Simulation summary

Formula  Functional  Remark  Thermochemical threshold energy at 0 K [eV]
Rh(CO)⁺ + C2H4 + 2e⁻ channel in electron ionization of gas-phase Rh(C2H4)(CO)  CCSD(T)//ωB97X-D3(BJ)  not checked against measurements; a large triples correction  9.21
Cl atom elimination from WF4Cl upon gas-phase electron capture to leave the WF4⁻ anion  r2SCAN-D4//ωB97X-D3(BJ)  not checked against measurements  1.58